Simulation summary

An O atom (bonded to 1 Ga and 2 Zn; 3.95 Å from the defect) at an O vacancy (charge 0; the missing O was bonded to 2 In and 2 Zn; nearest metals In at 1.8 Å, In at 2.2 Å, Zn at 2.5 Å and Zn at 2.6 Å) in low-density amorphous InGaZnO₄ (5.24 g/cm³) was studied in LAK on r2SCAN geometries (remark: such values missed their lab check; a learned potential made the glass), where its quadrupole coupling C_Q of ¹⁷O equals 4.17 MHz. An O atom (bonded to 3 In and 1 Zn; 3.55 Å from the defect) at an O vacancy holding two H (charge +2; as one H on metal and a hydroxyl; the missing O was bonded to 2 In, 1 Ga and 1 Zn; nearest metals In at 2.1 Å, Zn at 2.2 Å, In at 2.2 Å, Ga at 2.4 Å and Ga at 3.7 Å) in amorphous oxide with a metal composition of In:Ga:Zn = 10:1:1 was studied in HSE06 on r2SCAN geometries (remark: such values missed their lab check; a learned potential made the glass), where its quadrupole coupling C_Q of ¹⁷O equals 2.82 MHz. An O atom (bonded to 1 Ga and 2 Zn at 1.85 to 1.97 Å) in a-GaZnO (Ga:Zn = 1:5) (defect-free, melt-quenched sample 2) was studied in HSE06 on r2SCAN geometries (remark: such values missed their lab check; a learned potential made the glass), where its quadrupole coupling C_Q of ¹⁷O equals 6.21 MHz. Within LAK on r2SCAN geometries, an O atom (bonded to 1 In, 2 Ga and 1 Zn; to 1 In, 1 Ga and 1 Zn without the defect; 2.60 Å from the defect) at interstitial H (charge -1; as H on metal; nearest metals Ga at 1.6 Å, In at 2.5 Å, In at 2.7 Å, Ga at 3.2 Å and Ga at 3.3 Å) in amorphous oxide with a metal composition of In:Ga:Zn = 3:2:1 (remark: such values missed their lab check; a learned potential made the glass; usually not the lowest form at this charge; includes a lasting rearrangement of the glass) is found to have a quadrupole coupling C_Q of ¹⁷O of 2.58 MHz. Within r2SCAN with semicore states, an O atom (bonded to 1 In and 3 Zn at 1.92 to 2.18 Å) in amorphous In-Ga-Zn oxide (In:Ga:Zn = 2:1:3) (defect-free, quenched sample 2) (remark: such values missed their lab check; a learned potential made the glass; the sign means little, as η is near 1) is found to have a quadrupole coupling C_Q of ¹⁷O of 3.02 MHz. An O atom (bonded to 3 In at 2.14 to 2.18 Å) in am-In₂O₃ (defect-free, melt-quenched sample 1) was studied in DFT-r2SCAN (remark: such values missed their lab check; a learned potential made the glass), where its quadrupole coupling C_Q of ¹⁷O equals 4.64 MHz and its field-gradient asymmetry η equals 0.18. Within HSE06 on r2SCAN geometries, an O atom (bonded to 1 In, 1 Ga and 1 Zn; to 1 In, 1 Ga and 2 Zn without the defect; 2.54 Å from the defect) at an O vacancy (charge 0; the missing O was bonded to 1 In, 1 Ga and 2 Zn; nearest metals Ga at 1.4 Å, Zn at 1.4 Å, In at 2.5 Å, Zn at 2.7 Å and Zn at 3.4 Å) in amorphous oxide with a metal composition of In:Ga:Zn = 1:3:2 (remark: such values missed their lab check; a learned potential made the glass) is found to have a quadrupole coupling C_Q of ¹⁷O of 3.86 MHz. Within DFT-r2SCAN, an O atom (bonded to 1 Ga and 3 Zn; 3.22 Å from the defect) at an O vacancy holding one H (charge +1; as H on metal; the missing O was bonded to 3 In; nearest metals In at 2.0 Å, In at 2.5 Å, Zn at 2.8 Å, In at 2.9 Å and In at 3.3 Å) in amorphous In-Ga-Zn oxide (In:Ga:Zn = 4:2:3) (remark: such values missed their lab check; a learned potential made the glass) is found to have a quadrupole coupling C_Q of ¹⁷O of -3.70 MHz and a field-gradient asymmetry η of 0.63. Within HSE06 on r2SCAN geometries, an O atom (bonded to 1 In, 1 Ga and 2 Zn; 3.81 Å from the defect) at an O vacancy (charge +2; the missing O was bonded to 1 In and 3 Zn; nearest metals In at 2.1 Å, Zn at 2.3 Å, Zn at 2.5 Å, Zn at 2.8 Å and Ga at 3.4 Å) in amorphous In-Ga-Zn oxide (In:Ga:Zn = 1:1:2) (remark: such values missed their lab check; a learned potential made the glass) is found to have a quadrupole coupling C_Q of ¹⁷O of -2.44 MHz. Within HSE06 on r2SCAN geometries, an O atom (bonded to 3 Ga; 2.91 Å from the defect) at interstitial H (charge -1; as a hydroxyl; nearest metals Ga at 2.4 Å, Ga at 2.5 Å, Ga at 2.5 Å, Ga at 2.6 Å and Ga at 2.9 Å) in am-Ga₂O₃ (remark: such values missed their lab check; a learned potential made the glass; metals trap two of the electrons, and in HSE06 such forms are almost never as stable as charge +1) is found to have a quadrupole coupling C_Q of ¹⁷O of 6.66 MHz. Within HSE06 on r2SCAN geometries, an O atom (bonded to 3 In and 1 Ga at 2.01 to 2.27 Å) in amorphous oxide with a metal composition of In:Ga:Zn = 2:1:1 (defect-free, melt-quenched sample 4) (remark: such values missed their lab check; a learned potential made the glass; the sign means little, as η is near 1) is found to have a quadrupole coupling C_Q of ¹⁷O of -2.02 MHz. An O atom (bonded to 2 In and 1 Ga; to 2 In and 2 Ga without the defect; 2.58 Å from the defect) at an O vacancy (charge +2; the missing O was bonded to 2 In and 2 Ga; nearest metals Ga at 2.2 Å, In at 2.6 Å, In at 2.7 Å, Ga at 2.7 Å and Ga at 3.4 Å) in amorphous In-Ga oxide (In:Ga = 2:1) was studied in HSE06 on r2SCAN geometries (remark: such values missed their lab check; a learned potential made the glass; the sign means little, as η is near 1), where its quadrupole coupling C_Q of ¹⁷O equals 4.35 MHz. Within DFT-r2SCAN, an O atom (bonded to 1 In, 1 Ga and 2 Zn at 1.92 to 2.22 Å) in amorphous oxide with a metal composition of In:Ga:Zn = 3:1:2 (defect-free, melt-quenched sample 6) (remark: such values missed their lab check; a learned potential made the glass) is found to have a quadrupole coupling C_Q of ¹⁷O of 3.10 MHz and a field-gradient asymmetry η of 0.62. Within DFT-r2SCAN, an O atom (neighbours Ga at 1.84 Å (which has 4 O), Ga at 1.89 Å (4 O), In at 2.23 Å (5 O); 2.31 Å from the defect) at interstitial H (charge -1; as H on metal; nearest metals Ga at 1.6 Å, In at 1.8 Å, Ga at 3.3 Å, In at 3.3 Å and In at 3.5 Å) in a-InGaO (In:Ga = 1:1) (remark: such values missed their lab check; a learned potential made the glass; usually not the lowest form at this charge; includes a lasting rearrangement of the glass) is found to have a quadrupole coupling C_Q of ¹⁷O of 5.23 MHz and a field-gradient asymmetry η of 0.30. Within HSE06 on r2SCAN geometries, an O atom (bonded to 2 Ga and 1 Zn; 3.84 Å from the defect) at an O vacancy holding two H (charge 0; as two H on metals; the missing O was bonded to 2 Ga and 1 Zn; nearest metals Ga at 1.8 Å, Zn at 1.9 Å, Ga at 2.2 Å, Zn at 3.2 Å and Ga at 3.2 Å) in amorphous Ga-Zn oxide (Ga:Zn = 1:1) (remark: such values missed their lab check; a learned potential made the glass; the sign means little, as η is near 1) is found to have a quadrupole coupling C_Q of ¹⁷O of -3.60 MHz. An O atom (bonded to 2 In and 2 Zn; 2.87 Å from the defect) at an O vacancy holding one H (charge +1; as H on metal; the missing O was bonded to 1 In and 2 Zn; nearest metals Zn at 1.9 Å, In at 2.0 Å, Zn at 2.0 Å, In at 3.2 Å and Zn at 3.3 Å) in a-InZnO (In:Zn = 1:2) was studied in HSE06 on r2SCAN geometries (remark: such values missed their lab check; a learned potential made the glass; the sign means little, as η is near 1), where its quadrupole coupling C_Q of ¹⁷O equals -3.55 MHz.